Simulation summary

ScHfGa₂ in No. 123 by r2SCAN → ε″ (interband, 0.5 eV) 27, ε″ (interband, 0.75 eV) 23, ε″ (interband, 1 eV) 22, ε″ (interband, 1.25 eV) 19, ε″ (interband, 1.5 eV) 15, ε″ (interband, 2 eV) 18
V₃Zn₂N in No. 213 by r2SCAN → ε″ (interband, 3 eV) 16, ε″ (interband, 5 eV) 11
ScPd₃In₂ in No. 123 by r2SCAN → ε″ (interband, 0.5 eV) 28, ε″ (interband, 0.75 eV) 36, ε″ (interband, 1 eV) 20, ε″ (interband, 1.25 eV) 19, ε″ (interband, 1.5 eV) 14, ε″ (interband, 2 eV) 13
Hf₂TaTe₆ in No. 12 by r2SCAN+rVV10 → ε″ (interband, 3 eV) 5.6, ε″ (interband, 5 eV) 10
SrAu₂Ga₅ in No. 71 by r2SCAN → ε″ (interband, 0.5 eV) 80, ε″ (interband, 0.75 eV) 60, ε″ (interband, 1 eV) 44, ε″ (interband, 1.25 eV) 37, ε″ (interband, 1.5 eV) 40, ε″ (interband, 2 eV) 26
LaCu2Au4 in I4/mmm by r2SCAN → ε″ (interband, 0.5 eV) 87, ε″ (interband, 0.75 eV) 44, ε″ (interband, 1 eV) 34, ε″ (interband, 1.25 eV) 35, ε″ (interband, 1.5 eV) 24, ε″ (interband, 2 eV) 13
HfTaC in No. 156 by r2SCAN → ε″ (interband, 0.5 eV) 8.2, ε″ (interband, 0.75 eV) 16, ε″ (interband, 1 eV) 18, ε″ (interband, 1.25 eV) 19, ε″ (interband, 1.5 eV) 15, ε″ (interband, 2 eV) 16
Y2CuAuAl6 in P4mm by r2SCAN → ε″ (interband, 3 eV) 18, ε″ (interband, 5 eV) 6.7
Sm₂RuGe₂ in No. 12 by r2SCAN → ε″ (interband, 0.5 eV) 31, ε″ (interband, 0.75 eV) 32, ε″ (interband, 1 eV) 25, ε″ (interband, 1.25 eV) 21, ε″ (interband, 1.5 eV) 19, ε″ (interband, 2 eV) 15
NiPdS₂ in No. 115 by r2SCAN → ε″ (interband, 0.5 eV) 1.7, ε″ (interband, 0.75 eV) 1.5, ε″ (interband, 1 eV) 5.0, ε″ (interband, 1.25 eV) 11, ε″ (interband, 1.5 eV) 14, ε″ (interband, 2 eV) 18
PdAuIn₄ in No. 123 by r2SCAN → ε″ (interband, 3 eV) 7.3, ε″ (interband, 5 eV) 3.7
Pd2HfGa in Pmmn by r2SCAN → ε″ (interband, 0.5 eV) 33, ε″ (interband, 0.75 eV) 23, ε″ (interband, 1 eV) 27, ε″ (interband, 1.25 eV) 23, ε″ (interband, 1.5 eV) 23, ε″ (interband, 2 eV) 22
SrCaPt4 in F-43m by r2SCAN → ε″ (interband, 3 eV) 10, ε″ (interband, 5 eV) 5.6
Sc₃Hf₂ZrN₆ in No. 12 by r2SCAN → ε″ (interband, 3 eV) 1.8, ε″ (interband, 5 eV) 5.1
LaRhAl5 in P4/mmm by r2SCAN → ε″ (interband, 0.5 eV) 30, ε″ (interband, 0.75 eV) 26, ε″ (interband, 1 eV) 24, ε″ (interband, 1.25 eV) 25, ε″ (interband, 1.5 eV) 19, ε″ (interband, 2 eV) 18
Ag₂CuTeS₄ in No. 82 by r2SCAN → ε″ (interband, 3 eV) 7.7, ε″ (interband, 5 eV) 4.4